Calculations on vanadium ditelluride (VTe2) (P-3m1) (element: Fe) with the filling of voids (a learned potential's choice of filling) yield an inserted Fe per f.u. of 2.